monoclinic zinc chromate (ZnCrO₄) (C2/m, No. 12) / DFT (r2SCAN) / electron density-of-states effective mass: 5.2 mₑ / effective density of states in the conduction band at room temperature: 2.9e+20 per cm³ / CB1–CB2 separation: 0.11 eV / effective mass of a hole (m*_h): 4.2 mₑ / m_h* (DOS): 5.9 mₑ / effective density of states at the valence band edge at room temperature: 3.6e+20 per cm³
monoclinic Li₅SiN₃ (C2/c, No. 15) / DFT (r2SCAN) / electron density-of-states effective mass: 0.53 mₑ / effective density of states in the conduction band at room temperature: 9.7e+18 per cm³ / CB1–CB2 separation: 0.00 eV / effective mass of a hole (m*_h): 1.8 mₑ / m_h* (DOS): 4.3 mₑ / effective density of states at the valence band edge at room temperature: 2.2e+20 per cm³
K3TaSe2S2 (Fmm2) / r²SCAN+rVV10 / electron density-of-states effective mass: 1.3 mₑ / effective density of states in the conduction band at room temperature: 3.6e+19 per cm³ / CB1–CB2 separation: 0.09 eV / effective mass of a hole (m*_h): 1.3 mₑ / m_h* (DOS): 1.3 mₑ / effective density of states at the valence band edge at room temperature: 3.8e+19 per cm³
rhombohedral CmAt₂ (R3m, No. 160) / r²SCAN+rVV10 / electron density-of-states effective mass: 0.77 mₑ / effective density of states in the conduction band at room temperature: 1.7e+19 per cm³ / ΔE to next CB (same spin): 0.28 eV / energy separation to the opposite-spin conduction band minimum: 0.47 eV / effective mass of a hole (m*_h): 0.69 mₑ / m_h* (DOS): 0.47 mₑ